a short-circuited TaN(111)/Hf<sub>0.5</sub>Zr<sub>0.5</sub>O<sub>2</sub>(001)/TaN(111) capacitor with a polar Pca2_1 film and Ta-terminated electrodes (8 cation planes thick, ordered alloy, rock-salt TaN strained to fit the film, abrupt single-domain model, polarization counted from cubic fluorite, with 1/2 N added for each outermost cation at its top interface, polarized away from the top interface, at the interface that the polarization points away from) was studied in r²SCAN+rVV10 (remark: not checked against measurements; an electrode reconstructed), where its areal density of contacts between oxygen in the film and tantalum in the electrode equals 22.7 per nm², its shortest O(film)–Ta(electrode) distance equals 2.12 Å, its mean interfacial bond length between film O and electrode Ta equals 2.17 Å, its areal density of contacts between nitrogen in the film and tantalum in the electrode equals 11.4 per nm², its shortest N(film)–Ta(electrode) distance equals 2.18 Å and its mean interfacial bond length between film N and electrode Ta equals 2.21 Å.